Simulation summary

DFT (r2SCAN) gives Cs4Cu2PBi [Amm2] an average volume per atom of 38 Å³/atom.

BLYP predicts that AgO2Tl [R-3m] has an average volume per atom of 18 Å³/atom.